formula & space group & system & theory & remark & result \\
\hline
wurtzite aluminum nitride & #186 & Ga-Li pair (Ga(Al)–Li(Al)), charge 0, spin 1, about Cs symmetry, nucleus: Al with 4 N at 1.87 to 1.91 Å, 4.62 Å from the atom with the most spin, mean of 2 alike & r2SCAN on HSE06 geometries & - & quadrupole coupling eQVzz/h of ²⁷Al 4.89 MHz; net spin on the atom (in its Voronoi cell) -0.004 electrons \\
gas-phase abstraction Cu(P(CH3)3)Cp + NH2 → Cu(P(CH2)(CH3)2)Cp + NH3 & - & - & transition-state theory with Eckart tunneling on PBE0-D3(BJ)//ωB97X-D3(BJ) & not checked against measurements; overstated, as the saddle lies below the reactants & log10 of the rate constant in cm³ molecule⁻¹ s⁻¹ (100 °C, high-pressure limit) -10.5; log10 of the rate constant in cm³ molecule⁻¹ s⁻¹ (200 °C, high-pressure limit) -11.2; log10 of the rate constant in cm³ molecule⁻¹ s⁻¹ (300 °C, high-pressure limit) -11.6; log10 of the rate constant in cm³ molecule⁻¹ s⁻¹ (400 °C, high-pressure limit) -11.9 \\
an O vacancy near the interface of Al2O3 on Ga-terminated GaAs(001) & - & 0.1 Å into the amorphous Al2O3 from interface 1, the upper cation-terminated (001) face of GaAs against Al2O3 & TASK & one site in one model; a metastable level in HSE06; the same calculation in HSE06 missed its lab check & transition level above valence band of GaAs (-1/-2) 1.53 eV \\
amorphous indium gallium zinc oxide with an atomic ratio of In:Ga:Zn = 3:2:1 & - & O atom (neighbours Ga at 1.92 Å (which has 5 O), In at 2.06 Å (5 O), In at 2.12 Å (5 O); 2.67 Å from the defect) at interstitial H (charge -1; as H on metal; nearest metals Zn at 1.7 Å, In at 1.8 Å, In at 2.6 Å, In at 3.3 Å and Ga at 3.7 Å) & LAK on r2SCAN geometries & such values missed their lab check; a learned potential made the glass; usually not the lowest form at this charge & quadrupole coupling C_Q of ¹⁷O 3.88 MHz; field-gradient asymmetry η 0.61 \\
α-cristobalite SiO2(101) with a single-silanol density of 4.9 nm⁻² & - & band of the antisymmetric C-H stretch of CH3 bonded to Si (6 modes per cell) at the reacting site before the step O-SiMe3* + SiCl4 → O-SiCl3* + SiMe3Cl (earlier: SiMe3(NMe2) binds at O-H and loses NMe2 as HNMe2), 1.6 nm² per periodic cell & r2SCAN+rVV10 & - & mean length of the stretching bonds 1.095 Å; Cartesian force constant between the bond's two atoms (along the bond) 30.0 eV/Å² \\
tetragonal vanadium trialuminide & #139 & D0₂₂, ideal shear in the (001)[110] system, relaxed (other stresses zero) & DFT-PBEsol & past the first instability in r2SCAN & true shear stress (at 21% shear strain) 16.8 GPa; true shear stress (at 24.5% shear strain) 16.9 GPa; true shear stress (at 28% shear strain) 16.6 GPa; true shear stress (at 31.5% shear strain) 16.5 GPa \\
solid C10H20ClN2Sb (SMILES CC(C)(C)[N]1C=C[N](C(C)(C)C)[Sb]1[Cl]) & - & molecular crystal, space group Pbca, 8 formula units per primitive cell & r2SCAN-D4//rev-vdW-DF2 & the same calculation in rev-vdW-DF2 missed its lab check on differences between like compounds; melting and decomposition are ignored; the crystal's bond lengths may be wrong, to judge by measurements; the molecule's bonding changes as it leaves the crystal & log10 of the vapor pressure in Pa (25 °C) -1.2; log10 of the vapor pressure in Pa (100 °C) 2.3; log10 of the vapor pressure in Pa (150 °C) 3.9; log10 of the vapor pressure in Pa (200 °C) 5.1; sublimation temperature at a vapor pressure of 1 Torr 370 K \\
Ta(CH3O)5(NH)* decomposition to Ta(CH3O)5* and NH* over the N-terminated (10-11) facet of epsilon-TaN & - & - & rev-vdW-DF2 & a much lower path may exist & Ta-N distance in the transition state (breaking bond) 2.83 Å; magnitude of the transition state's imaginary frequency (rigid slab) 262 cm-1; net Bader charge on the adsorbate in the transition state -1.21 e; zero-point correction to the forward barrier -0.11 eV \\